Simulation summary

Formula; Symmetry; Case; Theory; Result
AgCuHgI4; P222; +1% biaxial strain in the (001) plane; GFN1-xTB (tight binding); mean atomic volume 36.6 A^3/atom
tetragonal Ca3Ag2; P4/mbm, no. 127; -; PBE; min. optical phonon freq. at Γ (imag. as negative) 63.40 cm⁻¹